Crystal & Space group & System & Method & Energy relative to the unstrained cell [meV/atom] & Uniaxial stress, positive in tension [GPa] \\
\hline
PbSi$_4$C$_7$ & #174 & -0.75% [1$\bar{1}$00] uniaxial strain & PBE+D3(BJ) & 1.133 & -3.533 \\